1. elementary step CHCHCCHCHCHC* + * → CCHCHCHC* + C$_2$H$_2$* on Pt(111): r2SCAN+rVV10//rev-vdW-DF2 (remark: the same calculation in rev-vdW-DF2 missed its lab check) E$_{TS}$ − E$_{IS}$, with the adsorbed reactant as initial state 1.47 eV
2. H interstitial close to the Ge(001)/HfO$_2$ interface, 0.4 Å into the Ge from interface 2, the lower (001) face of Ge against HfO2, bonded to 1 O at charge +1, bonded to 1 O at charge -1: TASK (remark: one site in one model; shallow levels aren't counted; includes a wider rearrangement of the stack; the H stays a proton, with its electrons on the stack's own atoms; its depth differs with its charge) preferred charge state for a Fermi level at the Ge valence-band edge 1 e, stable charge state at the Ge CBM -1 e
3. theta-Al2O3 (C2/m), Be migration by the interstitial mechanism, path: the lowest for long-range travel along one line, charge +2: DFT (r2SCAN) (remark: a rival form or path lies close; not checked against measurements) E$_m$(ΔV/V$_0$ = -1.5%, hydrostatic strain) 0.830 eV, E$_m$(ΔV/V$_0$ = +1.5%, hydrostatic strain) 0.858 eV, E$_m$ at +2% biaxial (001) in-plane strain 1.028 eV, migration energy at -1% strain under uniaxial stress along [100] 0.736 eV, migration energy at +1% strain under uniaxial stress along [100] 0.957 eV
4. amorphous form of InGaZnO$_4$, O atom (bonded to 1 In, 1 Ga and 2 Zn; 3.51 Å from the defect) at interstitial H (charge +1; as a hydroxyl; nearest metals Zn at 2.6 Å, In at 2.6 Å, Ga at 2.6 Å, In at 2.7 Å and Zn at 2.8 Å): DFT (r2SCAN) (remark: not checked against measurements; a learned potential made the glass; includes a lasting rearrangement of the glass; without the cell's charged background, about 0.2 eV higher per unit of positive charge; with the core hole its sign may differ) O 1s XPS binding energy shift (initial-state approximation) referenced to the mean of all O sites in the defect-free film 0.21 eV, initial-state ΔBE(O 1s) vs. the same atom without the defect 0.05 eV
5. wurtzite zinc oxide, complex of a Zn vacancy and Zn-site Ga (VZn–GaZn), μ$_{tot}$(q = +1) = 2 μB, μ$_{tot}$(q = 0) = 1 μB: DD-r2SCAN (remark: the carrier changes its orbital on the way; from an extrapolated curve; such barriers missed their lab check, and real ones can be far lower) classical barrier to electron trapping by the defect in charge state +1, from configuration-coordinate curves 0.47 eV, classical hole trapping barrier from configuration-coordinate potential energy curves, defect charge 0 before capture 0.01 eV
6. adsorbate-free Pd(111), Si atom (in SiH; bonded to H, and to 3 Pd of the surface) of reacted SiH4 (split into SiH (on Pd) and 3 × H (on Pd)), surface coverage 0.95 nm⁻²: r2SCAN ΔSCF on r2SCAN+rVV10 geometries (remark: not checked against measurements; other products may be lower) work-function-corrected Si 2p3/2 binding energy shift vs. Si with 4 bonded H neighbours in SiH$_4$ vapour (Φ of the adsorbate-free surface added) -2.37 eV, Si 2p3/2 binding-energy shift excluding final-state relaxation, with the pre-adsorption surface work function added (reference: Si bonded to 4 H in gas-phase SiH$_4$) 1.71 eV, final-state (FS) term of the Si 2p3/2 CLS (ref. Si bound to 4 H in SiH$_4$ gas, adsorbate-free surface WF added) -4.08 eV
7. densified a-SiO$_2$ with one extra Rh atom, Fermi energy at midgap: DD-PBE0 on r2SCAN geometries (remark: not checked against measurements; the glass is a bond-switching model) equilibrium charge state 1 e
8. BN (F-43m), O on N's site next to a vacancy of B, charge 0, spin 1, about C3v symmetry, nucleus: B with 4 N at 1.56 Å, 2.89 Å from the atom with the most spin, mean of 3 alike: hybrid DFT (HSE06) e²qQ/h for ¹¹B -0.04 MHz, net unpaired spin inside the atomic Voronoi polyhedron -0.002 electrons, p contribution to the site's PAW-sphere spin magnetisation -0.001 electrons